DFT results

[PBEsol on HSE06 geometries] zinc-blende GaAs (F-43m), interstitial C, charge +1, spin 1/2, about C2v symmetry, nucleus: As with 4 Ga at 2.36 to 2.48 Å, 3.53 Å from the atom with the most spin, mean of 2 alike: eQV_zz/h at the ⁷⁵As nucleus = 36.3 MHz, integrated spin magnetization in the atom's Voronoi volume = 0.026 electrons